DFT results

| compound | space group | system | theory | remark | result |
|---|---|---|---|---|---|
| ScZrRuCo | #99 | - | optPBE-vdW | - | electronic density of states near the Fermi level (within about 0.2 eV) 0.434 states/eV per atom; avg. Fermi velocity vF 3.343 10⁵ m/s; shear modulus (VRH average) 65.74 GPa; aggregate Young's modulus Y (VRH) 171.5 GPa; single-crystal elastic constant C11 273.0 GPa; single-crystal elastic constant C12 91.94 GPa |
| Na2BrCl | P4/mmm | 3 + 3 superlattice | HSE06+BSE | - | RI at 589 nm (incl. excitons) 1.862 |
| ordered Sr₀.₇₅Ca₀.₂₅S | #221 | - | HSE06 | - | theoretical bandgap energy 3.41 eV |
| Mg₂TaN₃ | #12 | - | HSE06 | doubtful: it includes the strain energy of another functional's geometry | ΔEf -1.18 eV per atom |
| Cr2Mn | Cmcm | +1.6% biaxial strain in the (010) plane | r2SCAN+rVV10 | - | cell volume per atom 11.2 Å³/atom |
| LiPr₂O₃H | #71 | - | r2SCAN | - | ΔEf -2.79 eV per atom |
| GaAl₃P₂As₂ | #25 | 4.5 GPa | PBEsol | - | theoretical bandgap energy 1.23 eV |
| Ti₂CuPd₅ | #139 | (001) biaxial strain, ε = -2.4% | EAM (force field) | - | strain energy 6.433 meV per atom; average in-plane stress (tensile positive) -3.049 GPa |
| YBaCuFeO₅ | #99 | uniaxial strain ε = +2% along [001] | PET-OMat-S (machine-learned potential) | not the ground state | lowest q = 0 optical phonon frequency ν_opt (minus sign if imaginary) 82.08 1/cm |
| GdGa₃O₆ | #12 | - | PBEsol | doubtful | hole effective mass (harmonic mean over directions) 1.690 mₑ |
| BaLu₂ZnSe₅ | #140 | - | HSE06 | - | ΔEf -1.74 eV per atom |
| Te2O3F2 | P-1 | +2% biaxial strain in the (001) plane | PET-MAD-S 1.6+D3(BJ) (machine-learned potential) | - | lowest q = 0 optical phonon frequency ν_opt (minus sign if imaginary) 75.46 1/cm |
| BaAuGe | #187 | - | r2SCAN | - | electronic density of states near the Fermi level (within about 0.2 eV) 0.818 states/eV per atom; avg. Fermi velocity vF 3.545 10⁵ m/s; orientationally averaged unscreened plasma frequency 4.154 eV; basal-plane Drude plasma energy ħω_p 4.946 eV; Drude plasma frequency for light polarized along c 1.687 eV; ρ0λ averaged over transport directions 17.20 10⁻¹⁶ Ω m² |
| TaNi₂Si₂ | #139 | - | r2SCAN | without LO-TO splitting | maximum zone-center phonon frequency (no LO-TO splitting) 566 1/cm |
| Tl₂Au₂Se₃S | #38 | - | optB88-vdW | doubtful: it includes the strain energy of another functional's geometry | ΔEf -0.22 eV per atom |
| B₄N₂PAs | #156 | 3 GPa | PBEsol | - | cell volume per atom 9.0 Å³/atom |